When a 6-atom Cu cluster on α-cristobalite SiO2(101) at 4.9 F nm⁻² (unreacted with the surface) is calculated with r2SCAN+rVV10 (remark: this method missed its lab check), the energy of the heaped or upright form less the flat-lying form is -0.11 eV.

We ran r2SCAN+rVV10 on the reaction AsH3(g) → AsH2* + H* (dissociative adsorption; AsH2 goes to the Si atom and H to the Sb atom) at the two atoms of one dimer (bare Si and bare Sb) on clean Si(001)-2×1 (2.36 nm² cell) (remark: this method missed its lab check on barriers; a barrierless path may exist; a lower path may exist) and found that its apparent activation energy (TS relative to the separated reactants) is 0.28 eV and its reverse barrier height Eb,rev is 1.02 eV.

When a-In-Zn-O (In:Zn = 1:3) containing an H_i defect (mean over samples) is calculated with DD-PBE0 (remark: a learned potential made the glass; not checked against measurements), the charge transition level ε(+1/-1) below the CBM using the lowest-energy site of each charge state (-1 state restricted to the hydride) is -0.89 eV.

When Ta_i in fluorite calcium fluoride is calculated with DD-RSH-CAM (remark: a lower state may be missing; this method missed its lab check on levels), the full width at half maximum of the emission band at room temperature for hole capture at charge +3 is 0.91 eV.